DFT results

Task: estimate the HSE06 on r2SCAN geometries result for an In atom (neighbours O at 2.11, 2.21, 2.23, 2.24 and 2.26 Å; nearest metal Zn at 2.96 Å; 1.99 Å from the defect) at an O vacancy holding one H (charge 0; as H on metal; the missing O was bonded to 3 In; nearest metals In at 1.8 Å, In at 2.0 Å, In at 2.2 Å, Zn at 3.1 Å and Zn at 3.3 Å) in low-density a-InGaZnO4 (ρ = 4.75 g/cm³) (remark: a learned potential made the glass; it may ionize in a larger cell; this form is never the stable one in HSE06).
Answer: spin-up minus spin-down s-electron count in the atomic PAW sphere 0.057 electrons, np↑ − np↓ within the atomic PAW sphere 0.039 electrons and net spin of d character in the atom's projector augmented-wave sphere 0.011 electrons

Q: What does HSE06 on r2SCAN geometries give for a Ga atom (neighbours O at 1.86, 1.87, 1.92 and 1.93 Å; H at 1.74 Å; nearest metal Ga at 2.89 Å; 1.74 Å from the defect) at an O vacancy holding one H (charge 0; as H on metal; the missing O was bonded to 2 Ga and 2 Zn; nearest metals Zn at 1.8 Å, Ga at 1.9 Å, Ga at 2.0 Å, Zn at 2.2 Å and Ga at 3.3 Å) in amorphous Ga-Zn oxide (Ga:Zn = 5:1) (remark: a learned potential made the glass; it may ionize in a larger cell; this form is never the stable one in HSE06)?
A: The spin-up minus spin-down s-electron count in the atomic PAW sphere is 0.011 electrons, the np↑ − np↓ within the atomic PAW sphere is 0.015 electrons and the net spin of d character in the atom's projector augmented-wave sphere is 0.005 electrons.

Q: What does LAK on r2SCAN geometries give for a Zn atom (neighbours O at 1.96, 2.00, 2.12 and 2.20 Å; H at 1.88 Å; nearest metal Zn at 2.74 Å; 1.88 Å from the defect) at an O vacancy holding one H (charge 0; as H on metal; the missing O was bonded to 4 Zn; nearest metals Zn at 1.9 Å, Zn at 1.9 Å, Zn at 2.2 Å, Zn at 2.7 Å and Zn at 2.9 Å) in a-GaZnO (Ga:Zn = 1:5) (remark: a learned potential made the glass; it may ionize in a larger cell; this form is never the stable one in HSE06)?
A: The spin-up minus spin-down s-electron count in the atomic PAW sphere is 0.004 electrons, the np↑ − np↓ within the atomic PAW sphere is 0.005 electrons and the net spin of d character in the atom's projector augmented-wave sphere is 0.003 electrons.

Task: estimate the r²SCAN result for an O atom (neighbours Ga at 1.98 Å (which has 6 O), Ga at 1.99 Å (4 O), In at 2.12 Å (4 O), In at 2.20 Å (5 O); 2.56 Å from the defect) at an O vacancy holding one H (charge 0; as H on metal; the missing O was bonded to 1 In and 2 Ga; nearest metals Ga at 1.7 Å, Ga at 2.1 Å, In at 3.0 Å, Ga at 3.2 Å and Ga at 3.3 Å) in a-InGaZnO (In:Ga:Zn = 1:4:1) (remark: a learned potential made the glass; it may ionize in a larger cell; this form is never the stable one in HSE06).
Answer: spin-up minus spin-down s-electron count in the atomic PAW sphere 0.011 electrons and np↑ − np↓ within the atomic PAW sphere 0.065 electrons